Within HISS, the (10-10) face of rhombohedral Tl<sub>2</sub>MnSnCl<sub>6</sub> in #148 (8.6 Å film) (remark: not the ground state) is found to have a calculated band gap of 4.4 eV.
Within LDA, trigonal YSc<sub>3</sub>In<sub>2</sub>N<sub>6</sub> in #156 is found to have a calculated largest energy gap near the Fermi level of 0.400 eV and a calculated occupied-unoccupied gap of 0.400 eV.
Within r2SCAN, the (001) face of orthorhombic LaIrIn<sub>2</sub> in #63 (4.1 Å film) is found to have an E<sub>surf</sub> of 1.2 J m-2.
Within r2SCAN, the (11-20) face of rhombohedral ordered Mg<sub>0.5</sub>Cd<sub>0.5</sub>Se<sub>0.75</sub>Te<sub>0.25</sub> in #160 (6.5 Å film) is found to have a conduction band minimum below the vacuum level of 3.5 eV.
The (11-20) face of trigonal Fe<sub>2</sub>CoNi<sub>3</sub> in #164 (3.7 Å film) was studied in PBEsol+SOC, where its work function equals 4.5 eV.
Within r²SCAN+SOC, lithium incorporated on the zinc sublattice (next to 1 Rh, 9 Ti and 4 Zn) in tetragonal Ti<sub>3</sub>RhZn<sub>2</sub> in #99 (1 in 8) is found to have a N(E) within ~0.4 eV of E<sub>F</sub> of 0.695 states/eV per atom.
Within vdW-DF2, Hg substituting for In (6-fold site) in hexagonal ZnIn2S4 in P-3m1 (1 in 12) (remark: doubtful: the moment doesn't fit the electron count, so bands are partly filled on this k-mesh) is found to have a calculated occupied-unoccupied gap of 0.000 eV.
monoclinic CuAg<sub>3</sub>Hg<sub>2</sub>Si<sub>2</sub>Se<sub>4</sub>Te<sub>4</sub> in #5 was studied in MACE-MPA-0+D3(BJ) (machine-learned potential), where its V/N equals 27 Å3/atom.
Within PBEsol, A-La<sub>2</sub>O<sub>3</sub> is found to have a unit-cell edge length a of 3.906 Å and a lattice parameter c of 6.040 Å. In experiments on it, a = 3.938, c = 6.142 Å (hexagonal).
A neutral native selenium interstitial in rhombohedral ScAgSe<sub>2</sub> in #160 (28-atom cell) was studied in HSE06, where its calculated largest energy gap near the Fermi level equals 1.726 eV and its calculated occupied-unoccupied gap equals 1.726 eV.
A slab model of the (110) surface of Cs<sub>2</sub>Ga<sub>2</sub>As<sub>2</sub>O (about 8 Å thick (on the ordered crystal's own axes)) was studied in HISS, where its ionisation energy equals 3.6 eV.
Within r2SCAN, the (110) face of tetragonal ordered Hf<sub>0.8</sub>Zr<sub>0.2</sub>Co in #123 (6.6 Å film) is found to have a spin polarisation in the vicinity of the Fermi level of -18.68 % and a maximum spin magnetic moment on a single atom of 1.399 Bohr magnetons.
Within r2SCAN, Ru substituting for Y (17-fold site) in YSi3 in I4/mmm (1 in 8) (remark: doubtful) is found to have a substitutional energy of 2.4 eV.
A neutral Nb vacancy in Bi3NbO7 in C2221 (44-atom cell) was studied in vdW-DF2, where its total spin magnetic moment of the cell equals 1 Bohr magnetons and its maximum spin magnetic moment on a single atom equals 0.128 Bohr magnetons.
monoclinic ordered CaAl<sub>0.5</sub>Ga<sub>0.5</sub>AsO in #8 was studied in MACE-MPA-0+D3(BJ) (machine-learned potential), where its compression modulus equals 73 GPa.
A neutral vacant tellurium site (site 4 of 6) in monoclinic In<sub>6</sub>GaTe<sub>6</sub>Se in #8 (42-atom cell, from the pure elements) was studied in LDA (remark: doubtful: it includes the strain energy of another functional's geometry), where its E<sub>form</sub> equals 1.5 eV.